Calculated properties

Ni2InGa2 (P-3m1), (10-10) surface, 11.0 Å film
functional: r2SCAN+rVV10
specific surface energy: 1.82 J/m²